Simulation summary

Within PBEsol, a neutral Zn-on-Ge antisite defect (ZnGe) (3-fold site) in trigonal ZnCaGe in P31m, #157 (27-atom simulation cell) is found to have a density of states within about 0.4 eV of the Fermi energy of 0.249 states/eV per atom.
Ni incorporated on the Au sublattice (NiAu) (6-fold site) in orthorhombic In₂ZnAu₇Sb₂ in Fmmm, #69 (1 of 14 replaced) was studied in r2SCAN+rVV10, where its density of states within about 0.4 eV of the Fermi energy equals 0.343 states/eV per atom.
Within OFR2, Zr4Ag in I4/mmm is found to have a density of states within about 0.4 eV of the Fermi energy of 1.020 states/eV per atom.
Ca incorporated on the Pt sublattice (CaPt) in MoPt2-type Pt₂W (x_Ca = 10%) was studied in LDA, where its density of states within about 0.4 eV of the Fermi energy equals 0.656 states/eV per atom.